A gallium–nitrogen divacancy (V_Ga–V_N) in gallium nitride (charge -1, spin 1/2, about C1 symmetry, nucleus: Ga with 4 N at 1.92 to 1.96 Å, 1.92 Å from the atom with the most spin, the higher in isotropic coupling's size of 2 such) was studied in DFT-HSE06 (remark: the isotropic part lacks core polarization), where its gallium-69 hyperfine parameter along the principal axis of weakest coupling equals -99.2 MHz, its ⁶⁹Ga A-tensor eigenvalue of intermediate magnitude equals -102 MHz and its ⁶⁹Ga principal hyperfine coupling constant (largest in magnitude) equals -103 MHz.
gaseous CClBr2 (name: dibromochloromethyl radical) was studied in ωB97X-D3(BJ), where its harmonic frequency 1 of 6 (lowest to highest) equals 178 cm^-1, its harmonic frequency 2 of 6 (lowest to highest) equals 215 cm^-1, its harmonic frequency 3 of 6 (lowest to highest) equals 247 cm^-1, its harmonic frequency 4 of 6 (lowest to highest) equals 384 cm^-1, its harmonic frequency 5 of 6 (lowest to highest) equals 849 cm^-1 and its harmonic frequency 6 of 6 (lowest to highest) equals 922 cm^-1.
Within DFT-PBEsol, a coherent periodic TiO2/ZrO2 multilayer in the anatase structure with (001)-oriented layers (1 and 1 cation planes in turn, stress-free, space group C2, the ideal anatase cell's axes a ≤ b) (remark: the same calculation in PBEsol on the r2SCAN+rVV10 structure missed its lab check) is found to have an electronic contribution to the permittivity along a of 5.36, a high-frequency dielectric constant along b of 5.36 and a high-frequency dielectric constant along c of 5.03.
cadmium telluride [No. 216] (under [110] uniaxial tensile stress) was studied in DFT-PBEsol, where its σ_true (tension, ε = 1%) equals 0.40 GPa, its σ_true (tension, ε = 2.5%) equals 0.97 GPa, its σ_true (tension, ε = 5%) equals 1.86 GPa, its σ_true (tension, ε = 7.5%) equals 2.68 GPa, its σ_true (tension, ε = 10%) equals 3.39 GPa and its σ_true (tension, ε = 12.5%) equals 3.98 GPa.